Within r2SCAN+rVV10, the reaction [C4H10O3P]* + Ru(tmm)(CO)3 → [C4H10O3P]Ru(tmm)(CO)2* + CO (Ru(tmm)(CO)3 = tricarbonyl(trimethylenemethane)ruthenium) at a full inhibitor layer of butylphosphonic acid (bound by BuPO3H2 + OH* → PC4H10O3* + H2O; 3.4 per nm²) on amorphous MoO3 with 4.1 OH per nm² (a model of molybdenum's native oxide) (1.46 nm² cell) (remark: not checked against measurements; an unconfirmed saddle; one patch of a glass that a learned potential made) is found to have an E<sub>TS</sub> relative to the separated reactants of 1.47 eV and a barrier height measured from the adsorbed state of 2.01 eV. Within HSE06-D3(BJ)//r2SCAN+rVV10, the reaction O-H* + ZrCl4 → O-ZrCl3* + HCl at a full inhibitor layer of butanethiol (bound by BuSH + OH* → C4H9S* + H2O; 3.3 per nm²) on amorphous HfO<sub>2</sub> film surface with an areal OH density of 6.7/nm² (slab cell with a surface area of 1.19 nm²) (remark: not checked against measurements; from a constrained structure, not a true saddle; one patch of a glass that a learned potential made) is found to have an E<sub>TS</sub> relative to the separated reactants of -0.88 eV, a barrier height measured from the adsorbed state of 0.83 eV and an increase in TS energy caused by the inhibitor, relative to the uninhibited surface, each at its best site of 0.98 eV.